First-principles data

Formula, Space group, Method, Remark, Highest zone-center phonon [cm⁻¹]
Hg5Se3Te2, R3m, r²SCAN, without LO-TO splitting, 169